| Formula | Space group | Functional | Volume [Å³ per atom] |
|---|---|---|---|
| FeSbO4 | I41md | CHGNet 0.3.0 (machine-learned potential) | 11.5 |